Calculated properties

With RPBE, we obtain for a (001) slab of monoclinic Bi4SbS7 (space group Cm, No. 8) (remark: relaxed again to a c axis 14% longer than its try's) a RPBE adsorption energy of CO of -0.05 eV. With RPA, on RPBE's structures, we obtain for a (100) slab of monoclinic Pd2GaSb (space group P2_1/c, No. 14) a CO adsorption energy (RPA) of -0.40 eV. With r2SCAN, we obtain for tetragonal Mg3Rh3Ga (space group I4mm, No. 107) a density of 7.02 g/cm^3, an energy above the convex hull of competing phases of 27 meV atom⁻¹, an atomisation energy per atom of 4.04 eV atom⁻¹ and a N(EF) of 0.26 per eV per atom. Calculations on tetragonal aluminum arsenate (space group I-4, No. 82) with HSE06 yield a calculated minimum direct band gap of 6.61 eV and a bandgap calculated with spin–orbit coupling (SOC) of 6.61 eV. With r2SCAN, we obtain for tetragonal Sr2NiNbO6 (space group I4/m, No. 87) a shear modulus μ of 67 GPa and a Young modulus of 178 GPa. With r2SCAN, we obtain for a (10-10) slab of Ti2InN MAX phase a ΔE_ads of undissociated N2 at the r²SCAN level of -0.76 eV. With r2SCAN+rVV10, from the optical spectrum, we obtain for tetragonal Sc3Sb2 (space group P4/nmm, No. 129) (wavelength: 633, thickness: 10) a conduction-electron plasma energy of 2.63 eV. Calculations on a (10-10) slab of hexagonal GdFeNi4 (space group P-6m2, No. 187) with r2SCAN yield an E_surf of 1.87 J m-2.